Simulation summary

Ta2ZrN3 [P63/mmc] / PET-MAD-S 1.6 (machine-learned potential) / shear modulus (Hill average) 168.3 GPa / Young's modulus (Hill average) 411.9 GPa / elastic constant C11 411.9 GPa / elastic constant C12 105.8 GPa / elastic constant C13 182.7 GPa / elastic constant C33 502.3 GPa